Computed values

With r²SCAN with HSE06's shift, we obtain for amorphous B50N40C10 at 2.961 g/cm³ (remark: a learned potential made the glass; this method failed a lab check: refractive index) a refractive index at 633 nm of 2.453. Calculations on amorphous Si–N–H (46 at.% Si, 46 at.% N and 8 at.% H, 2.984 g/cm3) with r²SCAN+rVV10 (remark: a learned potential made the glass) yield a Young's modulus of 237 GPa, a mean bond length of 1.832 Å, a formation energy of -0.788 eV/atom and a pressure of 3.0 GPa. Calculations on amorphous Se34Si16Te50 with r²SCAN with HSE06's shift (remark: a learned potential made the glass) yield a refractive index at 1550 nm of 3.262. Calculations on amorphous B–N–H (45 at.% B, 40 at.% N and 15 at.% H, 2.668 g/cm3) with r²SCAN with HSE06's shift (remark: a learned potential made the glass; this method failed a lab check: refractive index) yield a refractive index at 633 nm of 2.212. With r²SCAN+rVV10, we obtain for amorphous Si58Na25B17 oxide (remark: a learned potential made the glass) a density of 2.252 g/cm³, a mean coordination of the cations of 4.11, a mean bond length of 1.839 Å and a formation energy of -2.78 eV/atom. Calculations on amorphous C-Si (20 at.% Si, balance C, 2.806 g/cm3) with r²SCAN+rVV10 (remark: a learned potential made the glass) yield a Young's modulus of 323 GPa, a mean coordination of 3.59, a mean bond length of 1.681 Å, a formation energy of 0.555 eV/atom and a pressure of 4.8 GPa. Calculations on amorphous Ge25Se75 with DFT-r2SCAN (remark: a learned potential made the glass) yield a static dielectric constant of 8.15. Calculations on amorphous Ge20As7S39Te34 with DFT-r2SCAN (remark: a learned potential made the glass) yield a static dielectric constant of 11.5. Calculations on amorphous As11Ga15Ge34S40 with a learned potential yield a density of 3.896 g/cm³, a number density of 41.73 atoms/nm³ and a mean coordination of 3.223. With DFT-r2SCAN, we obtain for amorphous Ge29Se71 (remark: a learned potential made the glass) a static dielectric constant of 7.41. Calculations on amorphous HfLuOxNy (Hf:Lu = 58:42, O:N = 50:50) with r²SCAN+rVV10 (remark: a learned potential made the glass) yield a density of 9.747 g/cm³, a Young's modulus of 144 GPa, a mean coordination of the cations of 5.59, a mean bond length of 2.181 Å and a formation energy of -2.71 eV/atom. Calculations on amorphous Hf78La12Lu10 oxide with DFT-r2SCAN (remark: a learned potential made the glass) yield a static dielectric constant of 18.3. Calculations on amorphous As38Te33Se29 with r²SCAN+rVV10 (remark: a learned potential made the glass) yield a density of 4.961 g/cm³, a Young's modulus of 16.3 GPa, a mean coordination of 2.42, a mean bond length of 2.555 Å and a formation energy of 0.0494 eV/atom. With DFT-r2SCAN, we obtain for amorphous Fe64Co20B10Ta6 (remark: a learned potential made the glass) a density of 8.622 g/cm³, a mean coordination of 12.5, a mean bond length of 2.539 Å and a formation energy of 0.0573 eV/atom. With r²SCAN with HSE06's shift, we obtain for amorphous Ti0.67Bi0.33O1.835 (remark: a learned potential made the glass) a calculated Tauc gap of 3.74 eV and a refractive index at 633 nm of 2.427. With r²SCAN+rVV10, we obtain for amorphous C0.4B0.25Si0.21N0.14 (2.907 g/cm3) (remark: a learned potential made the glass) a Young's modulus of 321 GPa, a mean coordination of 3.73, a mean bond length of 1.692 Å, a formation energy of -0.00850 eV/atom and a pressure of 6.3 GPa.